First-principles data

Si$_{2}$P$_{2}$S (space group P4$_{2}$/mnm)
functional: DFT-r2SCAN
E$_{form}$: -0.29 eV atom⁻¹